Computed values

1. bare α-quartz SiO2(0001), closed by siloxane bridges, etch step (*O)2SiF2 + HF(g) + H2O(g) → (*O)SiF3 + *OH + H2O(g) (HF breaking the Si-O back bond, with H2O as the proton's relay; once the site has reacted with 2 HF), 1.44 nm² cell: r²SCAN+rVV10 Si-F distance at the transition state (a bond that the reaction forms) 1.70 Å, O-H distance at the TS (shorter of the two bonds formed) 1.05 Å, O-H distance at the TS (longer of the two bonds formed) 2.04 Å, scissile F–H bond length in the transition structure 1.38 Å, scissile O–H bond length in the transition structure 0.98 Å, scissile Si–O bond length in the transition structure 1.74 Å